Simulation summary

Mn3Rh [Pm-3m, #221], +0.75% biaxial strain in the (001) plane | GGA-PBEsol (remark: doubtful: the cells may be in different spin or electronic states, so their differences needn't come from the stated change; without LO-TO splitting) | ω_max(Γ): 276 1/cm
Ca2V2O7 [C2/m] | r²SCAN (remark: without LO-TO splitting) | ω_max(Γ): 937 1/cm
ordered Mg0.5Hg0.5Te [Pmn21, #31] | HSE (remark: without LO-TO splitting) | ω_max(Γ): 264 1/cm
AgZnAlSe3 [Cm] | MACE-MPA-0 (machine-learned potential) (remark: without LO-TO splitting) | ω_max(Γ): 365 1/cm
Ge2Sn3S7Se3 [P3m1, #156], on the lattice of Ti2Sn3S7Se3 | rVV10 (remark: without LO-TO splitting) | ω_max(Γ): 341 1/cm
CaAg4P2 [Cmmm, #65], at 2.5 GPa | r²SCAN (remark: without LO-TO splitting) | ω_max(Γ): 418 1/cm
ordered In0.25Ga0.75As [R3m, #160] | GGA-PBEsol (remark: without LO-TO splitting) | ω_max(Γ): 263 1/cm
K3Ta2AsO9 [P-3m1, #164] | r2SCAN+D3(BJ)-ATM (remark: without LO-TO splitting) | ω_max(Γ): 911 1/cm
AlBN2 [R3m, #160], +1% biaxial strain in the (0001) plane | r²SCAN (remark: without LO-TO splitting) | ω_max(Γ): 1023 1/cm
Hf3Si2 [P4/mbm, #127], -3% biaxial strain in the (110) plane | r²SCAN (remark: without LO-TO splitting) | ω_max(Γ): 466 1/cm
Sc2CoIn [P4/mmm, #123], -1% biaxial strain in the (100) plane | HSE (remark: without LO-TO splitting) | ω_max(Γ): 265 1/cm
Al4Pb [I4/m, #87] | r²SCAN (remark: without LO-TO splitting) | ω_max(Γ): 272 1/cm
ScCuSi [P63/mmc], +1.6% biaxial strain in the (0001) plane | r²SCAN (remark: without LO-TO splitting) | ω_max(Γ): 341 1/cm
LaAu5 [P4/mmm, #123] | GGA-PBEsol (remark: without LO-TO splitting) | ω_max(Γ): 132 1/cm
B2NP [P3m1], +3% biaxial strain in the (10-10) plane | GGA-PBEsol (remark: without LO-TO splitting) | ω_max(Γ): 889 1/cm
LaPd4Al3 [R-3m, #166] | GGA-PBEsol (remark: without LO-TO splitting) | ω_max(Γ): 335 1/cm
AlGa3N3As [Cm, #8] | r²SCAN (remark: without LO-TO splitting) | ω_max(Γ): 628 1/cm
GaAl2N3 [Imm2, #44] | r²SCAN (remark: without LO-TO splitting) | ω_max(Γ): 729 1/cm
GaBNP [P3m1] | GGA-PBEsol (remark: without LO-TO splitting) | ω_max(Γ): 884 1/cm
WAlO4 [Cmmm, #65], +1.2% biaxial strain in the (010) plane | HSE (remark: without LO-TO splitting) | ω_max(Γ): 877 1/cm
YNiLiSi2 [I-4m2, #119] | GGA-PBEsol (remark: without LO-TO splitting) | ω_max(Γ): 539 1/cm
RhPt2Ga2 [P-3m1] | r²SCAN (remark: without LO-TO splitting) | ω_max(Γ): 229 1/cm
ordered YP0.25Sb0.75 [Cmmm, #65] | PET-OMAD-S (machine-learned potential) (remark: without LO-TO splitting) | ω_max(Γ): 234 1/cm
Hf6PtAl2 [P-62m, #189], -3% biaxial strain in the (11-20) plane | SevenNet-0 (machine-learned potential) (remark: without LO-TO splitting) | ω_max(Γ): 243 1/cm